Computed values

According to r²SCAN, the (001) surface plane of AlGe$_3$Y$_2$ [Pnma, No. 62] has a surface energy of 1.0 J/m^2.

At the HSEsol level, O$_7$SeTe$_2$ [Pmn2$_1$, No. 31] shows a calculated E$_{gap}$ of 4.5 eV.